DFT results

crystal	symmetry	case	functional	remark	result
intermetallic VZn3Ga3	R-3m	neutral vanadium interstitial, 28 atoms per supercell, pure elements as reference	r²SCAN	-	defect formation energy 0.17 eV
intermetallic Ni4MnFe3	I4/mmm	-	HSE06	-	net moment 1.89 μB per atom
SrTa3O6 (strontium tantalum oxide)	R3m	substitutional K impurity at the Sr site (KSr), 1/5 substitution	r²SCAN	-	lattice constant a 12.15 Å; lattice constant c 2.813 Å; mean distance from the doped site to its 8 nearest neighbours 2.649 Å; change in volume per atom -0.155 %
VPO4F	P-1	neutral P vacancy defect (Va_P), periodic cell with 28 atoms	HSE06	doubtful	computed widest gap near the Fermi level 1.480 eV